According to PBEsol on HSE06 geometries, substitutional Hf on the Al site adjacent to substitutional O on the N site in wurtzite aluminum nitride (P63mc, No. 186) (charge +1, spin 1/2, about C1 symmetry, nucleus: Al with 4 N at 1.88 to 1.90 Å, 5.28 Å from the atom with the most spin) (remark: the isotropic part lacks core polarization) has an isotropic component of the aluminum-27 hyperfine interaction of 35.3 MHz and a ²⁷Al dipolar hyperfine coupling b (A_∥ = a_iso + 2b) of 1.44 MHz.
At the r²SCAN level, Rh on Ge's site in rutile GeO2 (P42/mnm) (net spin 1 μB at charge 0 and 0 μB at charge -1) (remark: such energies were too low in their lab check) shows a classical (Franck-Condon) emission energy for radiative electron capture at charge 0 of 0.46 eV, a vertical optical ionization energy, electron to the conduction band, initial charge state -1 of 1.80 eV, a vertical emission energy for radiative hole capture at charge state -1 of 0.71 eV and a vertical photoionization energy for hole emission from charge state 0 of 2.05 eV.
At the G0W0@ωB97X-D3(BJ)//ωB97X-D3(BJ) level, gaseous IrCp(CO)(PF3) (name: carbonyl(cyclopentadienyl)(trifluorophosphine)iridium) (remark: not checked against measurements) shows a binding energy of occupied level 13, counted from the highest, with levels of like energy grouped of 15.3 eV, a binding energy of occupied level 14, counted from the highest, with levels of like energy grouped of 15.6 eV, a binding energy of occupied level 15, counted from the highest, with levels of like energy grouped of 15.9 eV, a binding energy of occupied level 16, counted from the highest, with levels of like energy grouped of 16.2 eV, a binding energy of occupied level 17, counted from the highest, with levels of like energy grouped of 17.1 eV and a binding energy of occupied level 18, counted from the highest, with levels of like energy grouped of 18.3 eV.
At the r2SCAN+rVV10 level, the reaction N-H* + TiF4 → N-TiF3* + HF (first ligand exchange) on (0001)-oriented beta-Si3N4 with surface concentrations of 6.0 NH2/nm2 and 6.0 NH/nm2 (1.50 nm² cell) shows an energy of the slab's highest occupied state with respect to vacuum after reaction and desorption of any gaseous byproduct of -4.90 eV, a vacuum-aligned lowest empty level of the slab after reaction and purge of any gaseous product of -2.90 eV and a change in outward dipole moment per cell from the pre-reaction to the post-reaction surface (any gaseous product removed) of -0.54 e Å.
According to LC-ωPBE-D3(BJ)/SMD//B3LYP-D4 with no outer waters, the aqueous conversion of [Zr(C7H5O2)(OH)3(H2O)2] (distorted octahedral, singlet, ligand bound by 1 carboxyl O) to [Zr(C7H5O2)(OH)3(H2O)3] (capped octahedral, singlet, ligand bound by 1 carboxyl O) (balanced by liquid water; ligand, in any protonation state: benzoate) (remark: not checked against measurements) has a standard Gibbs free energy change at 25 °C of 38.8 kJ/mol.
At the level of a mean-field microkinetic model on r2SCAN+rVV10//rev-vdW-DF2 (worse than guessing on published processes), thermal ALD of Ir on Ir(100) from IrF6, then Si2H6 (doses: 10 Pa for 2 s then 100 Pa for 10 s, with 5 s purges) (remark: this model missed its lab check; some by-products' volatility is assumed) shows an ALD window start temperature (temperature scan 50 to 400 °C) of 350 °C and a maximum ALD window temperature in a 50–400 °C scan of 400 °C.
At the r2SCAN-D4//ωB97X-D3(BJ) level, the reactant complex of the gas-phase ligand exchange Sc(Me-amd)Cp2 + AlH3 → ScH(Me-amd)Cp + AlH2Cp (singlet; Me-amd: N,N'-dimethylacetamidinate) (remark: not checked against measurements) shows a relative enthalpy ΔH at 298 K (isolated reactants taken as zero) of -157.6 kJ/mol.
At the DD-r2SCAN level, a Ga vacancy adjacent to interstitial H in β-gallium oxide (C2/m, No. 12) (on the Ga site with 4 O neighbours at a mean 1.84 Å, net spin 2 μB at charge 0 and 1 μB at charge -1, in a metastable form at charge 0) (remark: one charge is never the lowest (negative U); the spin is unsure; such values missed their lab check) shows a reorganization energy in charge state 0, from the optimized geometry of charge state -1 of 1.24 eV, a Huang-Rhys parameter for charge state 0, from the relaxed geometry of charge state -1 of 30, an effective vibrational energy ħΩ of the charge 0 state along the 0/-1 configuration coordinate of 35 meV, a reorganization energy in charge state -1, from the optimized geometry of charge state 0 of 1.59 eV, a Huang-Rhys parameter for charge state -1, from the relaxed geometry of charge state 0 of 37 and an effective vibrational energy ħΩ of the charge -1 state along the 0/-1 configuration coordinate of 39 meV.
According to B3LYP-D4/C-PCM with 12 explicit outer waters, [Fe(C6H4O2)3]³⁻ dissolved in water (octahedral, sextet, ligand bound by 6 phenolic O; ligand, in any protonation state: catecholate) has a mean bond length from Fe to the ligand's phenolic O of 2.049 angstrom, a number of hydrogen bonds donated to outer-sphere water molecules of 0.00 and a total number of HBs accepted from the outer solvating waters of 9.
At the PBEsol on HSE06 geometries level, Ag on Zn's site next to N on O's site in wurtzite ZnO (P63mc) (charge 0, spin 1, about C1 symmetry, nucleus: Zn with 3 O at 1.95 to 1.98 Å and 1 N at 1.98 Å, 1.98 Å from the atom with the most spin) (remark: the ground state is unsure) shows a site spin magnetisation (Voronoi-cell integration) of 0.040 electrons.
At the r2SCAN+rVV10 level, Ni6 cluster adsorbed on monolayer MoTe2 (remark: this method missed its lab check; reactions weren't searched for, so a lower one may exist) shows an energy of a surface-bond-breaking form relative to the ground-state intact form of -4.83 eV.
According to HSE06-D3(BJ)//r2SCAN+rVV10 with a ωB97M-V cluster correction, the reaction O-H* + SnCl4 → O-SnCl3* + HCl (first ligand exchange) on α-cristobalite SiO2(101) surface with 4.9 single silanol groups/nm² (1.63 nm² cell) (remark: not checked against measurements) has a binding energy of the reactant to the surface (negative if bound) of -0.71 eV, an overall reaction energy ΔE (isolated reactants → isolated products) of 0.14 eV, an energy change on going from infinitely separated reactants to surface-bound products, before any desorb of -0.21 eV and a desorption energy of the gas-phase product of 0.35 eV.
At the rev-vdW-DF2 with spin-orbit coupling level, a bilayer of WSiGeN4 (N-Ge-N-W-N-Si-N from the bottom) on WSiGeN4 (N-Si-N-W-N-Ge-N from the bottom) in AbBcBbA CbBaBbC stacking (sites lettered from the bottom, anions in capitals) (remark: not checked against measurements) shows a VBM at Γ relative to the vacuum level above of -5.125 eV, a projected weight of the highest-energy valence band state on layer 1 from the bottom of 50 %, a projected weight of the highest-energy valence band state on layer 2 from the bottom of 50 %, an energy of the conduction band bottom at K with the top-side vacuum level set to zero of -3.586 eV, a share of the CBM partial charge density in layer 1 from the bottom of 50 % and a share of the CBM partial charge density in layer 2 from the bottom of 50 %.
At the r²SCAN level, an O atom (of a hydroxyl; neighbours Ga at 1.86 Å (which has 4 O), Ga at 1.88 Å (5 O); H at 0.994 Å; 0.99 Å from the defect) at interstitial H (charge +1; as a hydroxyl; nearest metals Ga at 2.5 Å, Ga at 2.6 Å, Ga at 2.8 Å, Ga at 2.9 Å and In at 3.1 Å) in amorphous oxide of In and Ga in the atomic ratio 1:2 (remark: not checked against measurements; a learned potential made the glass; includes a lasting rearrangement of the glass; without the cell's charged background, about 0.2 eV higher per unit of positive charge; with the core hole its sign may differ) shows an initial-state chemical shift of the O 1s binding energy from its mean in the defect-free film of 0.82 eV and an O 1s binding energy shift in the initial-state approximation, relative to the same atom without the defect of 0.78 eV.
According to LDA, polar orthorhombic (Pca21) ZrO2 with Ge on 6.25% of the cation sites and Ce on 6.25% of the cation sites (stress-free, one quasi-random Zr28Ge2Ce2O64 cell) (remark: not checked against measurements) has a mean electronic dielectric constant of 5.60.
At the HSE level, substitutional Mg on the B site adjacent to substitutional O on the N site in h-boron nitride (at the measured lattice, charge -1, spin 1/2, about Cs symmetry, nucleus: Mg with 3 N at 1.92 to 2.29 Å and 1 O at 2.01 Å, part of the defect, 2.39 Å from the atom with the most spin) (remark: the isotropic part lacks core polarization) shows a principal value of A(²⁵Mg) with the lowest magnitude of -45.9 MHz, an intermediate-magnitude principal value of the ²⁵Mg hyperfine tensor of -45.9 MHz and a principal value of A(²⁵Mg) with the greatest magnitude of -57.9 MHz.
According to rev-vdW-DF2, an ordered monolayer of the phosphonic acid C12H27O3P (R-PO(OH)2 → RPO3H* + H*, R = dodecyl, H* on a surface anion) on bare hexagonal La2O3(0001) (2.99 molecules per nm², 2 per cell) (remark: this kind of calculation missed its lab check; protons moved, so the layer isn't quite the equation's product; includes a rearrangement of the surface) has a coating thickness t (highest atom of the surface before coating to highest atom of the monolayer, H ignored) of 10.8 angstrom.
According to r2SCAN+rVV10//rev-vdW-DF2, the reaction TiCpCl3* → TiCl3* + (Cp)* on Si-terminated C54-TiSi2(111) precovered with 7.3 CH3 per nm² (1.36 nm² cell) (remark: the same calculation in rev-vdW-DF2 missed its lab check on clean surfaces' barriers; the surface itself rearranges; counts from the reactant's rearranged layer; the top may be too high, as its layer is in a higher form than the reactant's; may include a further rebuilding of the surface; only an estimate, as no saddle converged) has an energy of the activated complex relative to the reactant in the gas phase of 2.60 eV and a change in apparent activation energy relative to the clean surface, both measured from the gas phase of 2.14 eV.
At the r2SCAN+rVV10 level, a free-standing (-101) film of 8 cation layers cut from monoclinic (P21/c) HfO2 (with 3 HCl taken up on each face per 35 Å² cell) (remark: not checked against measurements) shows a surface stress along the 5.18 Å cell edge (tensile positive) of 0.18 N/m and a surface stress perpendicular to the 5.18 Å cell edge (tensile positive) of 0.25 N/m.
At the PBEsol (partly with r2SCAN force constants) + T-matrix and Boltzmann transport level, substitutional As on the Mg site in magnesium oxide (Fm-3m, No. 225) (neutral, 1 unpaired electron, 1e20 defects/cm³) (remark: the same calculation in r2SCAN missed its lab check; leaves out scattering by the defect's spin or reorientation) shows a lattice thermal conductivity κ_L at room temperature in the mass-only approximation for defect scattering of 45.5 W m⁻¹ K⁻¹ and a phonon thermal conductivity at room temperature with defect-induced force-constant changes but no mass difference of 38.1 W m⁻¹ K⁻¹.
At the ωB97M-V/SMD//B3LYP-D4 level, water-induced Si–Si bond scission in the SiH(SiH3)2-SiH3 cluster model of silicon in aqueous solution (6 further explicit waters, in pure water, associative path) (remark: this method missed its lab check) shows a reactant complex (RC) electronic energy relative to infinitely separated reactants of -24.9 kJ/mol, a relative electronic energy of TS1 (Si–O formation and 2 H transfers, separated reactants taken as zero) of 61.5 kJ/mol, a ΔE_elec of the intermediate (adduct) vs. separated reactants of 56.9 kJ/mol, an E_el(TS2) − E_el(separated reactants) for Si-Si cleavage and H transfer of 87.3 kJ/mol and an electronic energy change from the isolated reactants to the product complex of -68.6 kJ/mol.
According to r2SCAN on r2SCAN+rVV10 geometries, a Mo atom (bonded to 2 O and 2 Cl, and to 2 N of the surface) of intact adsorbed MoO2Cl2 on GaN(10-10) with coadsorbed NH2 and H, one on each first-layer Ga and N atom, respectively (coverage 1.01 per nm²) (remark: less sure, as electrons probably drifted into a level that the hole pulls down) has a QTAIM charge of Mo in the presence of the core hole, including the hole's charge of 2.20 e and a ΔN_Bader of the adsorbate (core-hole state minus ground state, overestimates charge transfer) of 0.43.
At the PBEsol at r2SCAN's lattice level, substitutional P on the Si site adjacent to a Si vacancy in 3C-silicon carbide (F-43m, No. 216) (3C polytype, charge -1, Cs symmetry, local vibrational mode: the 3rd highest of 3, mostly of atoms other than the defect's P, in a phonon gap) (remark: its lab check passed, but had no case like this) shows a harmonic wavenumber ν̃ of 718 1/cm.
At the binary-encounter-Bethe (BEB) theory on G0W0 levels//ωB97X-D3(BJ) level, gaseous Si2H4 (name: disilene) (remark: not checked against measurements) shows an electron-impact ionization rate constant (Maxwellian EEDF, T_e = 2 eV) of 8.7e-16 m³/s, an electron-impact ionization rate constant (Maxwellian EEDF, T_e = 3 eV) of 4.8e-15 m³/s, an electron-impact ionization rate constant (Maxwellian EEDF, T_e = 5 eV) of 2.3e-14 m³/s and an electron-impact ionization rate constant (Maxwellian EEDF, T_e = 10 eV) of 9.1e-14 m³/s.
According to r2SCAN with semicore states, an In atom (bonded to 6 O at 2.04 to 2.38 Å) in amorphous In-Ga-Zn oxide (In:Ga:Zn = 4:1:1) (defect-free, quenched sample 6) (remark: such values missed their lab check, which had only other elements; a learned potential made the glass) has a ¹¹⁵In nuclear quadrupole coupling constant (C_Q) of -370 MHz.
At the harmonic transition-state theory on rev-vdW-DF2 level, the reaction CH3CCH* → CH2CCH* + H* on Co/Si-terminated CoSi2(110) (remark: this method missed its lab check on barriers) shows a log10(k_f/s⁻¹) at 200 °C of 2.1, a log10(k_f/s⁻¹) at 300 °C of 4.0, a log10(k_f/s⁻¹) at 400 °C of 5.3, a log10(k_rev/s⁻¹) at 300 °C, per site at unit coverages of 8.5 and a log10 of the reaction probability per incident gas molecule at 300 °C of 0.0.
At the r2SCAN ΔSCF on r2SCAN+rVV10 geometries level, a C atom (in C5H9N2, which has no bond to the surface; bonded to H, C and N; one of 2 alike) of reacted 1,3-dimethylimidazol-2-ylidene (turned into C5H9N2 (with H from the slab, with no bond to the surface)) on OH-terminated anatase TiO2(001) (4.7 terminal OH nm⁻²) (coverage 0.78 per nm²) (remark: not checked against measurements; the real surface's full reconstruction is left out; other products may be lower) shows a core-level C 1s binding-energy shift (relative to C bonded to H, C and N in gaseous IMe) of 1.53 eV, an initial-state part of the C 1s shift (relative to C bonded to H, C and N in gaseous IMe) of 2.50 eV and a final-state (screening) part of the C 1s shift (relative to C bonded to H, C and N in gaseous IMe) of -0.97 eV.
At the harmonic transition-state theory on optB88-vdW//rev-vdW-DF2 level, the reaction Cu(P(CH3)3)(Cp)* → Cu(Cp)* + P(CH3)3* on Cu(111) (remark: the same calculation in rev-vdW-DF2 missed its lab check on barriers) shows a log10(k_f/s⁻¹) at 200 °C of 7.4, a log10(k_f/s⁻¹) at 300 °C of 8.2, a log10(k_f/s⁻¹) at 400 °C of 8.7, a log10(k_rev/s⁻¹) at 300 °C, per site at unit coverages of 6.7 and a log10 of the reaction probability per incident gas molecule at 300 °C of 0.0.
According to harmonic transition-state theory on RPBE//rev-vdW-DF2, decomposition of SiH4* to SiH3* + H* on Ru/Si-terminated RuSi(110) in the CsCl structure type, preloaded with 14.4 Si/nm² (0.97 nm² cell) (remark: the surface itself rearranges) has a log10(k_f/s⁻¹) at 200 °C of 1.2, a log10(k_f/s⁻¹) at 300 °C of 3.0, a log10(k_f/s⁻¹) at 400 °C of 4.2, a log10(k_rev/s⁻¹) at 300 °C, per site at unit coverages of -0.4 and a log10 of the reaction probability per incident gas molecule at 300 °C of -11.9.
At the r2SCAN on r2SCAN+rVV10 geometries level, a Cl atom (in Cl3Ti; bonded to Ti) of the adsorbed product of the step TiCl4 → TiCl3* + Cl* on bare Al(111) surface (coverage 0.91 per nm²) (remark: the product may have lower forms) shows a Bader charge on Cl in the ground state of -0.61 e, a QTAIM charge of Cl in the presence of the core hole, including the hole's charge of -0.01 e and a ΔN_Bader of the adsorbate (core-hole state minus ground state, overestimates charge transfer) of 0.72.
At the r2SCAN+rVV10 level, 2H-MoSe2 (P63/mmc) with O on 2.08% of the Se sites (6.7×10²⁰ cm⁻³) (bulk layered crystal, periodic array of neutral dopants, at the undoped r2SCAN+rVV10 lattice) (remark: not checked against measurements) shows an average relative lattice constant change expected on relaxing the supercell of -0.196 %, a strain along the c axis if the cell were allowed to relax of 0.182 %, a lattice strain perpendicular to the c axis upon cell relaxation of -0.385 %, a solute lattice expansion coefficient (linear strain per solute number density) of -2.91 Å³ and a theoretical E_g(strained) − E_g(unstrained) for the dopant-induced lattice strain alone of 0.016 eV.
At the HSE06 ΔSCF on r2SCAN geometries level, the O atom (of those within 4 Å) whose 1s level changes most at an O vacancy (charge +2) in non-crystalline In–Ga–Zn oxide with [In]:[Ga]:[Zn] = 1:3:2 (remark: not checked against measurements; a learned potential made the glass; without the cell's charged background, about 0.2 eV higher per unit of positive charge; some sites include a lasting rearrangement of the glass) shows a mean O 1s core-level binding-energy shift over the 6 sites bonded to 1 In, 2 Ga and 1 Zn (relative to the O mean in the defect-free film) of 0.67 eV, a mean O 1s core-level binding-energy shift over the 3 sites bonded to 1 In, 1 Ga and 1 Zn (relative to the O mean in the defect-free film) of -0.06 eV and a mean O 1s core-level binding-energy shift over the 3 sites bonded to 1 In, 1 Ga and 2 Zn (relative to the O mean in the defect-free film) of 0.63 eV.